First-principles data

OsFeSb3As [#6], +3% uniaxial strain along [010] by PBE -> average volume per atom 21 Å³ per atom
ordered HgS0.5Te0.5 [#156], -1% biaxial strain in the (0001) plane by LDA -> average volume per atom 29 Å³ per atom
ordered Hf0.25Ti0.75N [#65] by revTPSS -> mean density of states in a window of roughly ±0.2 eV centred on E_F 0.414 states/eV per atom
La2GaAlSe6 [C2/m] by MACE-MPA-0 (machine-learned potential) (remark: doubtful: it relaxed to a cell whose proportions differ from the given one's by over 8%) -> minimum optical phonon frequency ω_min at the Γ point (imaginary modes negative) -87.40 1/cm
α-LiAlO2 by PBEsol -> polycrystalline shear modulus in the Voigt-Reuss-Hill approximation 110.1 GPa, Hill-averaged Young's modulus 262.3 GPa, C11 403.5 GPa, C12 81.18 GPa, C13 27.75 GPa
TaTeSe, sheet by LDA -> mean density of states in a window of roughly ±0.2 eV centred on E_F 0.909 states/eV per atom
gallium telluride Ga7Te10 [#155], +2.4% uniaxial strain along [1-100] by HSE06@PBE -> calculated min. direct gap 1.586 eV
Ti3Co3Si2Ge [P-6], +1% biaxial strain in the (0001) plane by CHGNet 0.3.0 (machine-learned potential) -> average volume per atom 13 Å³ per atom